DFT results

DFT-r2SCAN gives indium scandium oxide (InScO3) (R3m) a calculated lowest direct bandgap of 2.808 eV.
HSE06+D3 gives Te2Se (R3m) (at 0.5 GPa) a calculated lowest direct bandgap of 1.031 eV.
DFT-HSE06 gives calcium tungstate (CaWO4) (I4_1/a) (+3% biaxial strain in (100), no Poisson relaxation) a calculated lowest direct bandgap of 5.596 eV.
DFT-HSE06 predicts that CaSnAs2O8 (C2/m) has a calculated lowest direct bandgap of 4.321 eV.